| crystal | system | method | remark | result |
|---|---|---|---|---|
| Al-terminated Al₃Ti(110) surface with one Al atom at 4.0 Å depth replaced by H | vacancy formation included, H at the side of the vacancy | r2SCAN+rVV10 on rescaled rev-vdW-DF2 geometries | the same calculation in rev-vdW-DF2 missed its lab check on pure metals | ΔE_sub for H replacing Al, gas-phase ½ H₂ and solid Al references 2.11 eV |
| amorphous InGaZnO₄ cooled from the melt at 270 K/ps | In atom (with a share of the trapped electrons; neighbours O at 2.14, 2.20, 2.23 and 2.23 Å; nearest metal Zn at 2.58 Å; 1.97 Å from the defect) at an O vacancy with one H 3.0 Å away (charge -1; as H on metal; the missing O was bonded to 1 In, 1 Ga and 1 Zn; the metals nearest to the vacant site are Zn at 1.6 Å, In at 2.0 Å, Ga at 2.5 Å, Zn at 3.1 Å and Zn at 3.5 Å) | LAK ΔSCF on r2SCAN geometries | not checked against measurements; a learned potential made the glass; it may ionize in a larger cell; metals trap two of the electrons, and in HSE06 such forms are almost never as stable as charge +1; includes a lasting rearrangement of the glass; without the cell's charged background, about 0.2 eV higher per unit of positive charge | ΔEB(In 3d) with respect to the pristine-film In average -0.78 eV |
| pseudomorphic Al₀.₂₅Ga₀.₇₅N/GaN(0001) | N atom (bonded to 4 Ga at 1.91 to 1.97 Å; 2.4 Å from the defect's centre; 4.3 Å into the GaN from the interface at the Ga face (0001) of GaN) at interstitial H (charge -1; 2.9 Å into the GaN from the interface at the Ga face (0001) of GaN) in a stack | PBEsol ΔSCF on HSE06 geometries | atoms' shifts narrowly missed their lab check; one small model of the interface; the alloy is an ordered stand-in | change in the same atom's N 1s binding energy on introducing the defect -0.74 eV; N 1s core-level shift in the initial-state approximation, with respect to the same atom in the absence of the defect -0.72 eV; final-state relaxation contribution to the N 1s BE shift vs. the same atom with no defect -0.02 eV |
| amorphous Hf0.5Zr0.5O2 on amorphous SiO2 | Si atom (bonded to 3 O at 1.66 to 1.70 Å and 1 Zr at 2.88 Å; 1.4 Å from the defect's centre; 0.9 Å into the amorphous SiO2 from the interface) at an O vacancy (charge 0; 0.3 Å into the amorphous Hf0.5Zr0.5O2 from the interface) in a stack | DFT-HSE06 | one small model of the interface | q_Si (IAO, ground state) 1.02 e |
| uncovered (110) surface of GeO₂ with the rutile structure | ordered monolayer of the amine C4H11N (R-NH2 → RNH2*, R = butyl), 3.74 molecules/nm², 2 per cell | BEEF-vdW on rev-vdW-DF2 geometries | this kind of calculation missed its lab check; sensitive to the slab's thickness; such changes were mostly too negative | coating-induced vacuum level shift without band bending -3.24 eV |
| amorphous phase of In-Ga-Zn-O with 10:1:1 cation stoichiometry | In atom (bonded to 5 O; 3.53 Å from the defect) at an O vacancy (charge 0; the missing O was bonded to 2 In and 1 Ga; nearest metals Ga at 1.5 Å, In at 1.6 Å, In at 2.3 Å, In at 3.2 Å and In at 3.5 Å) | DFT-r2SCAN | not checked against measurements; a learned potential made the glass; with the core hole its sign may differ | In 1s binding energy shift in the initial-state approximation, relative to the In mean in the pristine film 0.05 eV; initial-state ΔBE(In 1s) vs. the same atom without the defect 0.00 eV |
| amorphous gallium-zinc oxide (1:5 Ga:Zn) | Zn atom (bonded to 4 O; 3.51 Å from the defect) at interstitial H (charge -1; as a hydroxyl; nearest metals Zn at 2.3 Å, Zn at 2.3 Å, Ga at 2.4 Å, Zn at 2.4 Å and Zn at 2.6 Å) | HSE06 on r2SCAN geometries | such values missed their lab check; a learned potential made the glass; it may ionize in a larger cell; metals trap two of the electrons, and in HSE06 such forms are almost never as stable as charge +1 | ⁶⁷Zn C_Q 16.4 MHz |
| gas-phase ion-pair formation e⁻ + CoCp(CO)(py) → CoCp(py)⁻ + CO⁺ + e⁻ | py: pyridine | PBE0-D3(BJ)//ωB97X-D3(BJ) | not checked against measurements; the double hybrid and the other functionals disagree; a ground state's spin is unsure | thermochemical reaction threshold ΔE(0 K) 14.57 eV |